Simulation summary

## Nb2Co (No. 140)
r2SCAN meta-GGA results
calculated density: 8.80 g/cm³
signed distance to the hull of all other phases (positive above): -6 meV/atom
E_coh per atom: 5.93 eV atom⁻¹
Fermi-level density of states: 0.83 per eV per atom

## Ta2AuAl3 (No. 194)
GGA-PBEsol results
calculated density: 11.34 g/cm³
signed distance to the hull of all other phases (positive above): -33 meV/atom
Fermi-level density of states: 0.25 per eV per atom

## Sc2GeP (I41/amd)
r2SCAN meta-GGA results
calculated density: 4.04 g/cm³
signed distance to the hull of all other phases (positive above): 163 meV/atom
E_coh per atom: 4.96 eV atom⁻¹
Fermi-level density of states: 0.55 per eV per atom

## GaAlTe3 (No. 9)
r2SCAN meta-GGA results
calculated density: 4.91 g/cm³
signed distance to the hull of all other phases (positive above): 7 meV/atom
E_coh per atom: 3.12 eV atom⁻¹

## VO2(M)
r2SCAN meta-GGA results
calculated density: 4.72 g/cm³
signed distance to the hull of all other phases (positive above): 14 meV/atom
E_coh per atom: 6.06 eV atom⁻¹
measured: density 4.65 g/cm³ (specific gravity), cohesive energy 5.9241 eV per atom (monoclinic, 0 K)

## Sc6MoO12 (R-3)
r2SCAN meta-GGA results
calculated density: 4.31 g/cm³
signed distance to the hull of all other phases (positive above): 9 meV/atom
E_coh per atom: 6.86 eV atom⁻¹

## Cd2ZnTe2Se (No. 36)
r²SCAN+rVV10 results
calculated density: 5.74 g/cm³
signed distance to the hull of all other phases (positive above): 30 meV/atom
E_coh per atom: 2.60 eV atom⁻¹

## NdB (Cmcm)
r2SCAN meta-GGA results
calculated density: 6.18 g/cm³
signed distance to the hull of all other phases (positive above): 21 meV/atom
Fermi-level density of states: 0.72 per eV per atom